At the optB88-vdW level, Hf1 S3 Se1 Sn1 in No. 156 (uniaxial strain ∥ [1-100]: -1.2%) (remark: doubtful) shows an electron band mass of 0.44 m_e.